Calculated properties

HCOOH adsorbed on Si(111), with one CH3 on each top Si atom, coverage 0.87 per nm², intact by ωB97M-V//r2SCAN+rVV10 (remark: not checked against measurements) => E_ads (negative for stable adsorption) -0.22 eV
SiH2(NEt2)2 adsorbed on bare α-quartz SiO2(0001), closed by siloxane bridges, intact molecule, surface coverage 0.70 nm^-2 by r2SCAN+rVV10 (remark: not checked against measurements) => E_ads (negative for stable adsorption) -0.57 eV
H₂S(ads) on bare α-phase Al₂O₃(0001), intact molecule, surface coverage 0.73 nm^-2 by r2SCAN+rVV10 (remark: not checked against measurements; at best metastable, as a reacted form is lower in r2SCAN+rVV10) => E_ads (negative for stable adsorption) -1.02 eV
Al(CH3)3 adsorbed on Ru(10-15) by optB88-vdW//rev-vdW-DF2 (remark: the same calculation in rev-vdW-DF2 missed its lab check; some starts fell apart, so it may be short-lived) => adsorption energy (negative values indicate binding) -2.61 eV, E_form (ref. Al(s), CH₄(g), H₂(g)) -0.79 eV